amorphous mixed oxide of indium, gallium and zinc in the atomic proportions 2:1:3, O atom (bonded to 1 In, 2 Ga and 1 Zn; 3.51 Å from the defect) at interstitial H (charge +1; as a hydroxyl; nearest metals Zn at 2.3 Å, Ga at 2.5 Å, Ga at 2.6 Å, In at 2.6 Å and In at 2.9 Å) | r2SCAN (remark: such values missed their lab check; a learned potential made the glass) | electric quadrupole coupling constant C_Q of the O-17 nucleus -1.81 MHz | η (EFG) 0.48
wurtzite GaN (P63mc), In on Ga's site next to Zn on Ga's site, net spin 1 μB at charge 0 and 0 μB at charge -1 | DD-r²SCAN | acceptor ionization energy (0/-) 0.63 eV | E_c − ε(0/-) 3.06 eV
Ce-doped MgZnO2 (Pmc2₁) with 3.12% of the Mg sites replaced by Ce (6.6×10²⁰ cm⁻³), chemically ordered alloy, periodic neutral impurities, r2SCAN lattice of the undoped host, spin-orbit coupling neglected | LAK on r²SCAN geometries (remark: not checked against measurements; one dopant per cell can't show mixed charge states) | number of free electrons donated by each dopant atom 1
Ta(CH3)3Cl2* → Ta(CH2)(CH3)2Cl2* + H* over Al-terminated Al3Ta(110) in the presence of 3.6 CH3CH(CH2)CH3 per nm², supercell area of 1.4 nm² | RPBE//rev-vdW-DF2 (remark: the layer rearranges into a higher form than its reference, and a lower one may exist; the reactant is unbound in this method, so this means little) | activation energy (E_a) relative to the adsorbed reactant state 3.14 eV
hydroxylated anatase TiO2(001) at a terminal OH coverage of 4.7 nm⁻², C atom (in C2H8NOTi; bonded to 3 H and N; one of 2 alike) of the adsorbed product of the step (O)2Ti(NMe2)2* + H2O → (O)2Ti(NMe2)(OH)* + HNMe2 (earlier: Ti(NMe2)4 binds at O-H and loses NMe2 as HNMe2, then the grafted group loses NMe2 as HNMe2 to another O-H), θ = 0.78 nm⁻² | PBEsol ΔSCF on r²SCAN+rVV10 geometries (remark: its lab check passed, but had no case like this; the real surface's full reconstruction is left out; one NMe2 had taken a further hydrogen beforehand, which the equation doesn't show; the product may have lower forms) | C 1s core-level binding energy (CLBE, from the surface's pre-adsorption vacuum level, aligned to one measured peak) 292.03 eV
Al1 N1, K incorporated on the Al sublattice, charge -2, atom: Al with 4 N at 1.80 to 1.92 Å, 3.2 Å from the defect | r²SCAN ΔSCF (remark: such values missed their lab check, which had only other elements) | Al 2p binding energy shift with respect to the pristine bulk -1.22 eV | initial-state Al 2p binding-energy shift with respect to the pristine crystal -1.20 eV | final-state relaxation contribution to the Al 2p BE shift from the perfect-lattice value -0.02 eV
α-Al2O3 (R-3c, no. 167), complex of a vacant O site and Hf incorporated on the Al sublattice, most favourable atomic arrangement for each defect charge | DD-r²SCAN (remark: the spin is unsure; not checked against measurements) | relaxation volume ΔV_rel of the -1 charge state, Fermi energy at the valence band edge 9.8 Å³ | defect relaxation volume in charge state -1 at E_F = E_CBM 1.7 Å³
As1 Ge1 Se1 (Pnna, no. 52), Bi incorporated on the Se sublattice | G0W0 from r²SCAN + r²SCAN+rVV10 relaxation energies (remark: spin-orbit coupling matters here, and is left out; not converged with the cell's size; not checked against measurements) | ε(+/0) − E_v 0.80 eV | acceptor ionization energy (0/-) 1.57 eV
H interstitial in amorphous In-Y-O (In:Y = 5:1), mean value over the sites | r2SCAN (remark: a learned potential made the glass; not checked against measurements; some of its traps are shallow in r2SCAN, and may ionise in a larger cell) | energy of a hydroxyl with two nearby trapped electrons relative to the hydride in charge state -1 -0.37 eV
amorphous oxide of In and Ga in the atomic ratio 1:1, O atom (bonded to 3 Ga at 1.90 to 1.98 Å), defect-free quenched configuration #6 | r²SCAN with semicore states (remark: such values missed their lab check; a learned potential made the glass) | electric quadrupole coupling constant C_Q of the O-17 nucleus 3.83 MHz
amorphous mixed oxide of indium, gallium and zinc in the atomic proportions 10:1:1, O atom (bonded to 2 In and 1 Zn; to 2 In, 1 Ga and 1 Zn without the defect; 2.52 Å from the defect) at interstitial H (charge +1; as a hydroxyl; nearest metals In at 2.8 Å, Zn at 2.8 Å, In at 2.9 Å, Ga at 3.4 Å and In at 3.7 Å) | r2SCAN (remark: such values missed their lab check; a learned potential made the glass; includes a lasting rearrangement of the glass) | electric quadrupole coupling constant C_Q of the O-17 nucleus 3.79 MHz | η (EFG) 0.13
O vacancy with added H near the interface of SiO2 on the polar faces of 4H-SiC (model 3), 0.8 Å into the a-SiO2 from interface 1, (0001) Si face of 4H-SiC in contact with SiO2 | HISS (remark: one site in one model; shallow levels aren't counted; its depth differs with its charge) | most stable defect charge state at the valence-band edge of 4H-SiC 1 e | lowest-formation-energy charge state at the 4H-SiC conduction band minimum -1 e
bilayer of ZrSSe (S-Zr-Se from the bottom) on SnS2 in AbC CaB stacking, site order bottom to top, uppercase = anion, coherently strained layers | optB86b-vdW (remark: not checked against measurements) | potential step ΔV (upper minus lower vacuum) -134.8 mV
additional C atom in a-Ti35Al15N50, averaged over structural models | r²SCAN on a learned potential's geometries (remark: an unconverged hop may be higher; a learned potential made the glass) | average hop length on the easiest percolating route 1.2 Å
amorphous InGaZnO4 surface carrying 6.9 × 10¹⁴ OH/cm², band of the In-O stretch of OH bonded to Hf and In (one mode per cell) at the reacting site after the step O-HfCl3* + H2O → O-HfCl2(OH)* + HCl (earlier: HfCl4 binds at O-H and loses Cl as HCl), 1.2 nm² surface cell | PBEsol (remark: such values missed their lab check in r2SCAN+rVV10; one small patch, and a learned potential made the glass; other bonds also changed, which the equation doesn't show; the product may have lower forms) | vibrational frequency in the harmonic approximation 490 1/cm
GaP(110) (clean surface), etch step *PH2 + *PH → *P + PH3(g) (PH3 forming from PH2 and a neighbouring PH; once the site has reacted with 3 HBr), cell area 1.25 nm² | r²SCAN+rVV10 (remark: charges from the smooth valence density) | Bader charge of the reacting H atom at the transition state 0.07 e
amorphous mixed oxide of indium, gallium and zinc in the atomic proportions 1:4:1, In atom (bonded to 5 O and 1 H; to 5 O without the defect; 1.82 Å from the defect) at interstitial H (charge -1; as H on metal; nearest metals Zn at 1.7 Å, In at 1.8 Å, Ga at 2.8 Å, Ga at 2.9 Å and Ga at 3.4 Å) | HSE06 on r²SCAN geometries (remark: such values missed their lab check, which had only other elements; a learned potential made the glass; usually not the lowest form at this charge) | ¹¹⁵In C_Q -154 MHz
gaseous Co(acac)(CO), name: (acetylacetonato)(carbonyl)cobalt | G0W0@ωB97X-D3(BJ)//ωB97X-D3(BJ) (remark: not checked against measurements) | binding energy of occupied level 1 counted down from the HOMO, degenerate levels counted once 7.7 eV | binding energy of occupied level 2 counted down from the HOMO, degenerate levels counted once 8.0 eV | binding energy of occupied level 3 counted down from the HOMO, degenerate levels counted once 8.1 eV | binding energy of occupied level 4 counted down from the HOMO, degenerate levels counted once 8.2 eV | binding energy of occupied level 5 counted down from the HOMO, degenerate levels counted once 8.5 eV | binding energy of occupied level 6 counted down from the HOMO, degenerate levels counted once 8.6 eV
amorphous oxide of In and Ga in the atomic ratio 2:1, In atom (bonded to 5 O; to 6 O without the defect; 3.84 Å from the defect) at interstitial H (charge -1; as a hydroxyl; nearest metals In at 2.4 Å, In at 2.5 Å, In at 2.5 Å, In at 2.9 Å and Ga at 3.2 Å) | HSE06 on r²SCAN geometries (remark: such values missed their lab check, which had only other elements; a learned potential made the glass; it may ionize in a larger cell; metals trap two of the electrons, and in HSE06 such forms are almost never as stable as charge +1; includes a lasting rearrangement of the glass) | ¹¹⁵In C_Q 156 MHz
H-terminated Si(110) (one H per surface Si atom), etch step F2(g) → F (on a further H) + F (on the site's own Si), with the surface's Si-Si (the named bond) and Si-H parted, which frees HF, with the surface's Si-Si formed (the first reaction of F2 near the Si-Si back bond of (*Si)(*SiH)2SiF), cell area 1.25 nm² | r²SCAN+rVV10 | change in outward dipole moment per cell from the initial surface to the adsorbed products -0.14 e Å
dissociation of adsorbed Si3H8 into adsorbed SiH3SiHSiH3 and H on CO-precovered Co/Si-terminated CoSi(100) (3.4 CO/nm²), supercell area of 1.17 nm² | harmonic transition-state theory on RPBE//rev-vdW-DF2 (remark: the barrier may be too low, as DFT didn't follow the whole path) | log10 of the reactive uptake coefficient at 300 °C, excluding site blocking by the layer 0.0
B2 Hf1 (P6/mmm, no. 191), AlB2 structure, sheared on the (10-10) plane in the [-12-10] direction, all other stresses zero | r2SCAN | minimum phonon frequency over q-points commensurate with a small supercell at a shear strain of 17.5% (excluding acoustic modes at Γ, imaginary given as negative) 3.58 THz
interstitial Cl in amorphous In-Ga-Zn oxide (In:Ga:Zn = 1:1:4), mean over sites | r2SCAN (remark: a learned potential made the glass; not checked against measurements; a lower hop is often missed; one hop doesn't show how mobile it is) | minimum Cl jump barrier, charge state -1 1.51 eV
α-cristobalite SiO2(101) with 4.9 × 10¹⁴ NH2 cm⁻², etch step (*O)Si(OH)3 + H2O(g) → *OH + Si(OH)4(g) (H2O breaking the last Si-O back bond; once the site has reacted with 2 H2O), cell area 1.63 nm² | HSE06-D3(BJ)//r²SCAN+rVV10 with a ωB97M-V cluster correction (remark: not checked against measurements; the surface is metastable, as it has a lower form) | adsorption energy of the pre-reaction complex (negative if exothermic) -0.64 eV | overall reaction energy (isolated reactants to isolated products) 0.69 eV | ΔE (separated reactants → adsorbed products) -0.61 eV | desorption energy of the gas-phase product 1.31 eV